Pt3Bi2S2 [I213] by r2SCAN meta-GGA → elastic tensor component C11 110 GPa, elastic tensor component C12 67.0 GPa, elastic tensor component C44 8.0 GPa
NiZrTe2 [Cmce] by r²SCAN+rVV10 → per-atom electron population of the occupied Ni(3d) states 8.9, centre of gravity of the occupied Ni 3d states with respect to the Fermi energy -1.95 eV, per-atom electron population of the occupied Zr(4d) states 3.1, centre of gravity of the occupied Zr 4d states with respect to the Fermi energy -2.73 eV, per-atom electron population of the occupied Te(5s) states 1.8, centre of gravity of the occupied Te 5s states with respect to the Fermi energy -11.59 eV